First-principles data

[MS1] Ba4Hg2As3P in #8 (remark: doubtful: it includes the strain energy of another functional's geometry): Ba2HgAs2–Ba2HgP2 mixing energy (Cmc21 endmembers as reference) = -0.032 meV/atom